Calculated properties

transition-state theory on r²SCAN+rVV10 run on amorphous SiO2 with a methylated surface, used as a model of SiOCH, having 2.8 Si-CH3 and 1.4 OH per square nanometer, (ethylcyclopentadienyl)(pyrrolyl)ruthenium adsorbed on a full inhibitor layer of bis(dimethylamino)dimethylsilane (bound by SiMe2(NMe2)2 + H* → SiC4H12N* + C2H7N; 0.7 per nm²), 10 Pa gas pressure, 1.45 nm² cell (remark: not checked against measurements; one patch of a glass that a learned potential made; the slab may have a lower form; with estimated vibrations) finished: log10 θ_mol,eq (fractional, non-reactive) at 250 °C = -8.2